When nickel iridium chloride (NiIrCl₆) in P3̄1c is calculated with hybrid DFT (HSE06), the calculated VBM–CBM gap is 0.5 eV.
When bixbyite In₂O₃ is calculated with hybrid DFT (HSE06), the calculated VBM–CBM gap is 2.6 eV. Measurements on In2O3 (Ia-3) find an optical gap of 3.7 eV.